Calculated properties

GLLB-SC predicts that Ca2OF2 (Cmmm) (at 1.5 GPa) has an electron effective mass of 0.67 m_0.
RPBE gives orthorhombic TiSiO4 (titanium orthosilicate) (Pnc2, #30) an electron effective mass of 2.30 m_0.
WC predicts that a two-dimensional crystal of SnBiSbTe4 (ε_biax = -1.5% in plane) has an electron effective mass of 0.10 m_0.
PBEsol gives a two-dimensional crystal of CdI2 (cadmium iodide) an electron effective mass of 0.45 m_0.
GLLB-SC predicts that tetragonal scheelite NaO4I ((001) plane strained biaxially by +1.5%) has an electron effective mass of 0.80 m_0.
PBEsol predicts that orthorhombic Sn2CO6 (C222, #21) has an electron effective mass of 0.41 m_0.
PBEsol gives monoclinic InGaAl2N4 (Cm, #8) ((001) plane strained biaxially by +2%) an electron effective mass of 0.18 m_0.
PW91 gives Cu3TeS3Cl (R3m) an electron effective mass of 0.37 m_0.
LDA gives vacancy-ordered double perovskite Rb2TeCl6 (Fm-3m) an electron effective mass of 0.44 m_0.
r²SCAN gives rhombohedral Al2PAs (R3m, #160) an electron effective mass of 0.33 m_0.
PBEsol gives trigonal In2AlN3 (P-3m1, #164) an electron effective mass of 0.14 m_0.
PBE+D3 gives orthorhombic In2Al3AsSb4 (Imm2, #44) an electron effective mass of 0.04 m_0.
PBE gives Hf3TiS8 (P-4m2) (on the lattice of Hf3ZrS8) an electron effective mass of 0.23 m_0.
PBE predicts that anatase-type tin dioxide ((100) plane strained biaxially by -3%) has an electron effective mass of 0.25 m_0. In experiments on unstrained SnO2 (P42/mnm), the electron mass is 0.3 m_e (density-of-states).
r²SCAN predicts that cubic CdTeO4 (cadmium tellurate) (F-43m, #216) (external pressure of 1.5 GPa) has an electron effective mass of 0.35 m_0.
r²SCAN gives tetragonal BaZrO3 (barium zirconate) (I4/mcm, #140) (uniaxially strained by -1% along [001]) an electron effective mass of 0.51 m_0.
PBEsol predicts that GeSiO4 (P21) (+1.6% biaxial strain in the (001) plane, other dimensions held) has an electron effective mass of 0.58 m_0.
PBE predicts that Mg4ScNbO8 (I-4) has an electron effective mass of 0.62 m_0.
PBEsol predicts that monoclinic Cs2CdZnO3 (Pc, #7) (+3% biaxial strain parallel to (100), zero out-of-plane strain) has an electron effective mass of 0.17 m_0.
PBE gives a two-dimensional crystal of SnSSe (+2.25% in-plane uniaxial strain perpendicular to the shortest lattice vector) an electron effective mass of 0.36 m_0.
revTPSS gives monoclinic Sn3Si3N8 (Pm, #6) ((010) plane strained biaxially by +1.2%) an electron effective mass of 0.27 m_0.
PBEsol gives tetragonal Sr2HfZrO6 (I4/m, #87) an electron effective mass of 0.66 m_0.
PBEsol predicts that Mg3PCl3 (Pm-3m) has an electron effective mass of 0.35 m_0.
GFN1-xTB (tight binding) predicts that monoclinic GeSi5N8 (Pm, #6) has an electron effective mass of 0.88 m_0.
PBEsol predicts that KYTiO4 (P4/nmm) has an electron effective mass of 0.77 m_0.
MS2 predicts that orthorhombic Cs2SnBr3I3 (Fmm2, #42) (+1.5% [001]/[010] shear strain) has an electron effective mass of 0.29 m_0.
PBE gives CsCl-type cesium iodide (Pm-3m, #221) an electron effective mass of 0.29 m_0. Experiment gives it an electron mass of 0.96 m_e (CsCl type, polaron mass).
PBEsol predicts that cubic perovskite barium titanate ((001) plane strained biaxially by -0.8%) has an electron effective mass of 0.56 m_0. When unstrained BaTiO3 (P4mm) is measured, the electron mass is 6.5 m_e.
PBE+D3 gives rhombohedral Ga5AlN6 (R3, #146) (uniaxially strained by +1.6% along [0001]) an electron effective mass of 0.18 m_0.
PBEsol predicts that trigonal Mg3Zn5O8 (P3m1, #156) has an electron effective mass of 0.25 m_0.
vdW-DF-cx gives monoclinic YAl3O6 (C2/m, #12) ((001) plane strained biaxially by -3.6%) an electron effective mass of 0.47 m_0.
r²SCAN predicts that orthorhombic iron disulfide (uniaxially strained by +1.6% along [001]) (remark: doubtful) has an electron effective mass of 0.98 m_0.